Compound, Symmetry, Theory, Calculated band gap [eV]
Ca2PaN3, "Immm, no. 71", r²SCAN, 1.69
TlTcCl4, "P-1, no. 2", HSE, 2.26
K3TaS4, "Pnma, no. 62", r2SCAN+rVV10, 3.09
Cu2MnSnTeSe3, "Cm, no. 8", r2SCAN+rVV10, 0.19
OsOCl3, P42/mnm, HSE, 1.35
AlGeI, "Cmcm, no. 63", HSE, 0.99
Li2OsO5, "Cc, no. 9", HSE, 2.87
Sr2Pd2Ge, "C2/c, no. 15", HSE, 0.00
C13H14N6O2, P-1, HSE, 3.97
TlSrPuCl6, P-31c, r2SCAN+U, 2.03
NbRhAl2, P4/mmm, r²SCAN, 0.00
GePoO4, I41/amd, HSE, 4.40
lutetium hydroxide, "R-3, no. 148", HSE, 6.64
La2ZrS5, Pnma, HSE, 1.87
CrRhIr6, "P4/mmm, no. 123", r²SCAN, 0.00
In3Bi, Immm, HSE, 0.00